Simulation summary

With r²SCAN, we obtain for Ca2MgAl2Se6 (P1, no. 1) (remark: doubtful) a hole effective mass mh* harmonically averaged over directions of 1.819 m_e.
With HSE06+D3(BJ), we obtain for As3PTe6 (Pm, no. 6) an E_form of 0.1 eV atom⁻¹.